First-principles data

1. CeB6 (Pm-3m), +1% uniaxial strain along [111]: DFT (PBE) a-axis length 4.122 Å, ρ_calc 4.859 g/cm3, mean nearest-neighbour (NN) spacing 1.835 Å, shortest Ce–X distance (X in the first shell) 3.016 Å, longest Ce bond length in the first coordination shell 3.056 Å, mean transverse normal strain -0.316 % [experimental value: unstrained CeB6 (Pm-3m): density = 4.87 g/cm³ (298 K); unstrained CeB6 (cubic hexaboride, Pm-3m): a = 4.141 Å]
2. Y2GdN3 (P-3m1): DFT (PBEsol) a-axis length 3.449 Å, c lattice constant 8.452 Å, ρ_calc 7.190 g/cm3, mean nearest-neighbour (NN) spacing 2.436 Å
3. Ta2NbTi2C5 (C2/m), under biaxial strain of +2.25% in the (100) plane: DFT (PBE) a-axis length 10.33 Å, lattice parameter b 3.205 Å, c lattice constant 7.838 Å, ρ_calc 9.051 g/cm3, mean nearest-neighbour (NN) spacing 2.184 Å, shortest C–X distance (X in the first shell) 2.165 Å
4. SnPb3S2Se2 (Pmmm), -2% uniaxial strain parallel to [100]: DFT (PBE) a-axis length 4.218 Å, lattice parameter b 6.076 Å, c lattice constant 8.710 Å, ρ_calc 7.160 g/cm3, mean nearest-neighbour (NN) spacing 3.016 Å, shortest Pb–X distance (X in the first shell) 3.024 Å
5. YPb2TaO6 (P4/mmm): DFT (PBE) a-axis length 4.219 Å, c lattice constant 8.434 Å, ρ_calc 8.629 g/cm3, mean nearest-neighbour (NN) spacing 2.205 Å, shortest Ta–X distance (X in the first shell) 1.944 Å, longest Ta bond length in the first coordination shell 2.110 Å
6. CoNb2B2 (P4/mnc): DFT (PBE) a-axis length 5.843 Å, c lattice constant 6.683 Å
7. MoPO5 (P4/n): DFT (PBEsol) a-axis length 6.221 Å, c lattice constant 4.192 Å, ρ_calc 4.236 g/cm3, mean nearest-neighbour (NN) spacing 1.583 Å [experimental value: a = 6.177, c = 4.293 Å, density = 4.06 g/cm³ (single crystal, directly measured density)]
8. GaAlWO6 (P-421m), +1% biaxial strain in the (001) plane: DFT (PBE) a-axis length 4.633 Å, c lattice constant 8.801 Å, ρ_calc 6.618 g/cm3, mean nearest-neighbour (NN) spacing 1.920 Å, shortest Ga–X distance (X in the first shell) 1.987 Å, longest Ga bond length in the first coordination shell 2.033 Å
9. CoMn7O12 (R-3): PBE+U a-axis length 10.63 Å, c lattice constant 6.369 Å
10. ordered CdSe0.8Te0.2 (C2/m), external pressure of 0.5 GPa: r2SCAN meta-GGA a-axis length 13.55 Å, lattice parameter b 4.057 Å, c lattice constant 10.01 Å, ρ_calc 6.981 g/cm3, mean nearest-neighbour (NN) spacing 2.794 Å, mean bond length between the Cd site and its 6 nearest neighbours 2.883 Å
11. Sn4Pb2V6Gd (P6/mmm): PBE+U a-axis length 5.562 Å, c lattice constant 9.342 Å
12. PbZnSSe (P3m1): rev-vdW-DF2 a-axis length 4.074 Å, c lattice constant 7.892 Å, ρ_calc 5.616 g/cm3, mean nearest-neighbour (NN) spacing 2.515 Å
13. ScYN2 (P4/mmm): DFT (PBE) a-axis length 3.349 Å, c lattice constant 4.722 Å, ρ_calc 5.076 g/cm3, mean nearest-neighbour (NN) spacing 2.361 Å, shortest N–X distance (X in the first shell) 2.361 Å, longest N bond length in the first coordination shell 2.368 Å
14. GeSi2O6 (C2), +1% biaxial strain in the (001) plane: DFT (PBE) a-axis length 8.895 Å, lattice parameter b 5.055 Å, c lattice constant 5.554 Å, ρ_calc 2.990 g/cm3, mean nearest-neighbour (NN) spacing 1.645 Å, shortest Ge–X distance (X in the first shell) 1.753 Å
15. Fe4HfSi2 (P42/mnm): DFT (PBE) a-axis length 6.879 Å, c lattice constant 3.710 Å
16. Zr3Mn8Si (P3m1), spins ferromagnetic: DFT (PBEsol) a-axis length 4.777 Å, c lattice constant 7.930 Å, ρ_calc 7.855 g/cm3, mean nearest-neighbour (NN) spacing 2.474 Å
17. GeSc2SeTe3 (Imm2), external pressure of 1 GPa: r2SCAN meta-GGA a-axis length 5.749 Å, lattice parameter b 5.778 Å, c lattice constant 11.56 Å, ρ_calc 5.399 g/cm3, mean nearest-neighbour (NN) spacing 2.809 Å, shortest Se–X distance (X in the first shell) 2.679 Å
18. Mn3WP2As2 (Pm): DFT (PBEsol) a-axis length 5.513 Å, lattice parameter b 3.236 Å, c lattice constant 6.007 Å, ρ_calc 8.685 g/cm3, mean nearest-neighbour (NN) spacing 2.339 Å, angle between the a and c axes of the conventional cell 90.08 deg
19. Sn2ZrPb3O9 (Pmm2), under biaxial strain of -0.5% in the (001) plane: r2SCAN meta-GGA a-axis length 4.087 Å, lattice parameter b 12.22 Å, c lattice constant 4.192 Å, ρ_calc 8.682 g/cm3, mean nearest-neighbour (NN) spacing 2.129 Å, shortest O–X distance (X in the first shell) 1.974 Å
20. HfPbBi2O6 (R-3), external pressure of 3 GPa: DFT (PBEsol) a-axis length 6.167 Å, c lattice constant 14.13 Å, ρ_calc 9.629 g/cm3, mean nearest-neighbour (NN) spacing 2.166 Å, mean bond length between the Bi site and its 6 nearest neighbours 2.374 Å
21. Si3Ge2Sn (P3m1), +0.75% uniaxial strain parallel to [1-100]: DFT (PBEsol) a-axis length 4.049 Å, c lattice constant 19.74 Å, ρ_calc 4.146 g/cm3, mean nearest-neighbour (NN) spacing 2.432 Å, shortest Ge–X distance (X in the first shell) 2.396 Å, longest Ge bond length in the first coordination shell 2.642 Å
22. ReVS2Te2 (P-6m2), external pressure of 1 GPa: rev-vdW-DF2 a-axis length 3.376 Å, c lattice constant 12.65 Å, ρ_calc 7.402 g/cm3, mean nearest-neighbour (NN) spacing 2.540 Å, mean bond length between the V site and its 6 nearest neighbours 2.662 Å
23. ordered Sn0.25Si0.75 (Pmma), +3% uniaxial strain parallel to [010]: DFT (PBE) a-axis length 3.957 Å, lattice parameter b 4.206 Å, c lattice constant 11.54 Å, ρ_calc 3.510 g/cm3, mean nearest-neighbour (NN) spacing 2.441 Å, shortest Si–X distance (X in the first shell) 2.389 Å
24. V2CoSr3O9 (P-3m1): PBE+U a-axis length 5.530 Å, c lattice constant 6.815 Å
25. Hg3S2Se (C2), +2% biaxial strain in the (001) plane: PBE+D3(BJ) a-axis length 7.426 Å, lattice parameter b 4.314 Å, c lattice constant 18.93 Å, ρ_calc 8.159 g/cm3, mean nearest-neighbour (NN) spacing 2.422 Å, shortest S–X distance (X in the first shell) 2.389 Å
26. Li2ZrWO6 (R3), -4.5% biaxial strain in the (0001) plane: DFT (PBE) a-axis length 4.988 Å, c lattice constant 14.46 Å, ρ_calc 6.156 g/cm3, mean nearest-neighbour (NN) spacing 1.916 Å, shortest Li–X distance (X in the first shell) 1.927 Å, longest Li bond length in the first coordination shell 2.253 Å
27. W2ZnCdO8 (P2), under biaxial strain of +3% in the (010) plane: DFT (PBEsol) a-axis length 4.983 Å, lattice parameter b 5.647 Å, c lattice constant 5.154 Å, ρ_calc 7.711 g/cm3, mean nearest-neighbour (NN) spacing 1.908 Å, shortest Zn–X distance (X in the first shell) 2.094 Å
28. HfZr2O6 (P-3m1), at 2 GPa: DFT (PBE) a-axis length 3.600 Å, c lattice constant 8.820 Å, ρ_calc 7.666 g/cm3, mean nearest-neighbour (NN) spacing 2.199 Å
29. cubic strontium titanate (Pm-3m), under biaxial strain of -1% in the (111) plane: DFT (PBEsol) a-axis length 3.879 Å, ρ_calc 5.222 g/cm3, mean nearest-neighbour (NN) spacing 2.097 Å, shortest Sr–X distance (X in the first shell) 2.727 Å, longest Sr bond length in the first coordination shell 2.758 Å, lattice strain Δd/d0 of the (111) planes 0.668 % [experimental value: unstrained SrTiO3 (Pm-3m): density = 5.13 g/cm³ (synthetic); unstrained SrTiO3 (perovskite, Pm-3m): a = 3.89 Å (cubic or pseudocubic perovskite cell; oxygen content given as 3-x)]
30. Ba2Y2Fe4O11 (Cmmm): PBE+U a-axis length 7.986 Å, lattice parameter b 15.53 Å, c lattice constant 3.908 Å
31. AgCo2 (I4/mmm), under biaxial strain of -2.4% in the (001) plane: DFT (PBEsol) a-axis length 2.606 Å, c lattice constant 10.94 Å, ρ_calc 10.09 g/cm3, mean nearest-neighbour (NN) spacing 2.427 Å, shortest Co–X distance (X in the first shell) 2.337 Å, longest Co bond length in the first coordination shell 2.337 Å
32. InSc6YN8 (C2/m), +0.8% uniaxial strain parallel to [001]: DFT (PBE) a-axis length 10.29 Å, lattice parameter b 4.601 Å, c lattice constant 9.233 Å, ρ_calc 4.979 g/cm3, mean nearest-neighbour (NN) spacing 2.256 Å, shortest N–X distance (X in the first shell) 2.213 Å